Q: What does vdW-DF2 give for In2Ga2PAs3 (space group P3m1)?
A: The average volume per atom is 28.7 A^3/atom.

Task: estimate the DFT-r2SCAN result for GaPt₂TiSr (space group I4̄m2) (-0.5% biaxial strain in the (001) plane).
Answer: strain perpendicular to the (001) plane 0.531 %

Task: estimate the DFT-HSE06 result for NiLiBr₄ (space group I4̄).
Answer: magnetization M 0.00 μB/atom

Task: estimate the HSE06+D3(BJ) result for ZrTiTe4 (space group P2/m) (-1.2% biaxial strain in the (100) plane).
Answer: lowest Γ-point phonon frequency excluding acoustic modes (imaginary reported as negative) 73.56 cm⁻¹

Q: What does MS2 give for BeCsBrCl₂ (space group Cc) (remark: doubtful)?
A: The hole conductivity effective mass (directional harmonic mean) is 2.629 m₀.

Task: estimate the HSE03 result for Cd₂SrO₃ (space group Immm) (on the lattice of SrZn2O3).
Answer: computed E_g^dir 2.450 eV

Task: estimate the DFT-r2SCAN result for CdMgBa₁₀ (space group I4/mmm).
Answer: elastic constant C44 7.16 GPa, ν_VRH 0.261, polycrystalline longitudinal sound velocity 2.187 km/s, transverse wave speed c_T in a polycrystalline solid 1.243 km/s and Debye characteristic temperature from elastic data 106.5 K

Q: What does PET-OMAD-S+D3(BJ) (machine-learned potential) give for LaYO4 (space group P1) (+4.5% biaxial strain in the (010) plane)?
A: The average volume per atom is 14.6 A^3/atom.

Task: estimate the DFT-PBEsol result for RbOsF6 (space group R-3m) (remark: without LO-TO splitting).
Answer: highest-frequency Γ mode without LO–TO splitting 666 cm⁻¹

Task: estimate the DFT-r2SCAN result for Ni₅Pt (space group P6̄m2) (-1.5% biaxial strain in the (0001) plane).
Answer: average volume per atom 11.5 A^3/atom

Task: estimate the r2SCAN+rVV10 result for SnIr₂MnSc₂ (space group P3̄m1).
Answer: enthalpy of formation -0.72 eV per atom

Task: estimate the DFT-r2SCAN result for GaZnPdRh (space group F4̄3m).
Answer: enthalpy of formation -0.63 eV per atom